Calculated properties

We ran DFT-HSE06 on Rb2OsF6 (111) (space group Fm-3m, No. 225) (14.9 Å thick film) (remark: doubtful) and found that its electron affinity (EA) is 3.1 eV. We ran DFT (LDA) on LaYPdCu (110) (space group F-43m, No. 216) (10.0 Å thick film) (remark: doubtful: it includes the strain energy of another functional's geometry) and found that its specific surface energy is 1.0 J/m2. When the (100) surface of AgCu9 (space group Cmmm) (5.5 Å film) is calculated with DFT-HSE06, the N(E) within ~0.2 eV of EF is 0.272 states/eV per atom. When Co incorporated on the Pd sublattice (Co_{Pd}) in PdAg5 (space group Cmmm, No. 65) (on 1 of 6 sublattice sites) is calculated with DFT-r2SCAN, the N(E) within ~0.4 eV of EF is 0.275 states/eV per atom, the spin polarisation in the vicinity of the Fermi level is -2.61 %, the net magnetic moment of the simulation cell (spin only) is 2.02 μ_B and the largest local magnetic moment (spin contribution) is 2.049 μ_B. When Cs2MnBr6 (110) (space group Fm-3m, No. 225) (11.2 Å thick film) is calculated with MACE-MPA-0 (machine-learned potential), the specific surface energy is 0.1 J/m2. When Cs6AgAu3I2 (space group C2, No. 5) is calculated with DFT-r2SCAN, the enthalpy of formation is -0.8 eV per atom. When a slab model of the (11-20) surface of CaCu2Al (≈10-Å-thick layer) is calculated with DFT-r2SCAN, the N(E) within ~0.2 eV of EF is 0.510 states/eV per atom. When the (100) surface of Th2Pd2In (space group P4/mbm) (7.8 Å film) is calculated with DFT-HSE06, the N(E) within ~0.2 eV of EF is 0.559 states/eV per atom. When As incorporated on the Sb sublattice (As_{Sb}) in AgCuSb (space group P4/nmm, No. 129) (on 1 of 8 sublattice sites) is calculated with r2SCAN+SOC, the N(E) within ~0.4 eV of EF is 0.308 states/eV per atom. We ran DFT-PBEsol on HgGeSe (space group P3m1) and found that its Debye temperature from elastic constants is 144.6 K. When Zr incorporated on the Sc sublattice (Zr_{Sc}) in Sc4Ru3In (space group P4/mmm, No. 123) (on 1 of 16 sublattice sites) is calculated with PET-OMat-S (machine-learned potential), the energy of substitution is -0.1 eV. We ran DFT-HSE06 on IrCo2Pt (100) (space group P4/nmm, No. 129) (7.4 Å thick film) (remark: doubtful: it includes the strain energy of another functional's geometry) and found that its specific surface energy is 1.9 J/m2.